Calculated properties

| Crystal | Space group | Case | Theory | Remark | Result |
|---|---|---|---|---|---|
| orthorhombic TiCoSi | Pnma | - | DFT-PBEsol | - | DOS within ~0.4 eV of E_F 0.763 states/eV per atom |
| rhombohedral Zr3Ta3AlIr | R3 | 1 + 1 superlattice | DFT-r2SCAN | - | mean atomic volume 18.6 Å³ per atom |
| hexagonal WN2 | P-6m2 | - | DFT-HSE06 | - | calculated energy band gap 1.65 eV |
| hexagonal Mn2Al4GaGe | P-6m2 | 1 + 1 superlattice | DFT-r2SCAN | doubtful | DOS within ~0.4 eV of E_F 0.402 states/eV per atom; spin polarisation near the Fermi level -2.32 %; maximum local spin moment 2.488 μ_B |
| Cu4SnGeS2Te4 | Pmn21 | 2 + 2 superlattice | PET-OMat-S (machine-learned potential) | - | Hill-averaged shear modulus G_H 20.10 GPa; isotropic Young's modulus in the Voigt–Reuss–Hill (VRH) scheme 53.47 GPa; Poisson's ratio ν_H in the Hill approximation 0.330; polycrystalline longitudinal elastic wave velocity v_l 3.770 km s⁻¹; polycrystalline transverse sound velocity 1.897 km s⁻¹; Debye characteristic temperature from elastic data 215.8 K |
| monoclinic VCrB2 | C2/m | 2 + 2 superlattice | PET-OMat-S (machine-learned potential) | - | Hill-averaged shear modulus G_H 219.9 GPa; isotropic Young's modulus in the Voigt–Reuss–Hill (VRH) scheme 517.2 GPa; Poisson's ratio ν_H in the Hill approximation 0.176; polycrystalline longitudinal elastic wave velocity v_l 9.699 km s⁻¹; polycrystalline transverse sound velocity 6.082 km s⁻¹; Debye characteristic temperature from elastic data 969.6 K |
| monoclinic ordered Hf0.5Ti0.5Nb2 | C2/m | 2 + 2 superlattice | PET-OMat-S (machine-learned potential) | doubtful: this method may have relaxed the cell to another structure than the given one | mean atomic volume 18.8 Å³ per atom |
| orthorhombic TaTi | Pmmm | 1 + 1 superlattice | DFT (LDA) | - | DOS within ~0.4 eV of E_F 1.325 states/eV per atom |
| orthorhombic TiMo | Pmma | 2 + 2 superlattice | EAM (force field) | doubtful: it relaxed to a cell whose proportions differ from the given one's by over 8% | mean atomic volume 17.4 Å³ per atom |
| orthorhombic Hf2TaNbSi2 | Pma2 | 2 + 2 superlattice | DFT-r2SCAN | - | calculated energy band gap 0.00 eV |
| BaSrAt4 | P-3m1 | 1 + 1 superlattice | rev-vdW-DF2 | - | effective mass of electrons 0.22 m_e |
| monoclinic AuIn2Sn2Sb | P2/m | 1 + 1 superlattice | r2SCAN+D3(BJ)-ATM | - | mean atomic volume 27.3 Å³ per atom |
| tetragonal TaNbAu8Ag2 | P4/mmm | 1 + 1 superlattice | DFT-r2SCAN | doubtful: differences from other cells or methods may come from unequal k-meshes, smearings or other settings | mean nearest-neighbour distance 2.885 Å; a-axis lattice constant 2.916 Å; lattice constant c 24.65 Å; Nb–neighbour distance averaged over the 12 closest atoms 2.888 Å; Ta–neighbour distance averaged over the 12 closest atoms 2.881 Å |
| perovskite BaSnO3 | - | - | DFT-PBEsol | - | formation enthalpy -2.34 eV per atom |
| NaLiTa2O6 | R3 | 2 + 2 superlattice | SCAN | - | formation enthalpy -2.93 eV per atom |
| rhombohedral BaCa2Zn2In2 | R-3m | - | PET-MAD-S 1.6 (machine-learned potential) | - | mean atomic volume 29.9 Å³ per atom |
| monoclinic Hg2ZnCdS4 | Pm | 2 + 2 superlattice | DFT-HSE06 | - | calculated energy band gap 1.35 eV |
| tetragonal Y4CdPdAg2 | P4/mmm | 1 + 1 superlattice | PET-OMAD-S (machine-learned potential) | - | Hill-averaged shear modulus G_H 28.25 GPa; isotropic Young's modulus in the Voigt–Reuss–Hill (VRH) scheme 75.07 GPa; Poisson's ratio ν_H in the Hill approximation 0.329; polycrystalline longitudinal elastic wave velocity v_l 3.926 km s⁻¹; polycrystalline transverse sound velocity 1.983 km s⁻¹; Debye characteristic temperature from elastic data 233.3 K |
| orthorhombic Au3GaTe2Se2 | Fmm2 | 1 + 1 superlattice | DFT-HSE06 | doubtful: it includes the strain energy of another functional's geometry | formation enthalpy -0.13 eV per atom |
| Y2PdAg | Fm-3m | - | DFT-HSE06 | doubtful: it includes the strain energy of another functional's geometry | formation enthalpy -0.68 eV per atom |
| tetragonal MgMnSe2 | P4/nmm | 4 + 4 superlattice | DFT-r2SCAN | not the ground state | maximum local spin moment 4.633 μ_B |
| orthorhombic PbSn2S2Se | Cmc21 | - | DFT-r2SCAN | - | a-axis lattice constant 17.91 Å; unit-cell parameter b 6.159 Å; lattice constant c 6.080 Å; calculated density 5.819 g/cm^3; mean nearest-neighbour distance 2.738 Å; Se–neighbour distance averaged over the 6 closest atoms 3.036 Å |
| trigonal CaMg2S3 | P-3m1 | - | DFT-HSE06 | - | formation enthalpy -1.78 eV per atom |
| orthorhombic FeCoNiPt | Pmm2 | 1 + 1 superlattice | DFT-PBEsol | - | mean atomic volume 11.9 Å³ per atom |